DFT results

1. Ta3Si (P42/n), interstitial P: r2SCAN meta-GGA binding energy Eb of one inserted P atom -0.62 eV, volume change on inserting one P atom 15.2 Å3, change in total magnetic moment of the cell on adding one P atom 0.00 Bohr magnetons
2. Nb5Si3 (P63/mcm), interstitial P: r2SCAN meta-GGA binding energy Eb of one inserted P atom 2.89 eV, volume change on inserting one P atom 10.2 Å3, change in total magnetic moment of the cell on adding one P atom 0.00 Bohr magnetons
3. tetragonal N₄TaTi₄ (I4/m, #87), P interstitial (Pᵢ): r2SCAN meta-GGA binding energy Eb of one inserted P atom -1.28 eV, volume change on inserting one P atom 12.0 Å3, change in total magnetic moment of the cell on adding one P atom 0.00 Bohr magnetons
4. CGaTa₂ MAX phase (P6₃/mmc, #194), P interstitial (Pᵢ): r2SCAN meta-GGA binding energy Eb of one inserted P atom -1.81 eV, volume change on inserting one P atom 6.2 Å3, change in total magnetic moment of the cell on adding one P atom 0.00 Bohr magnetons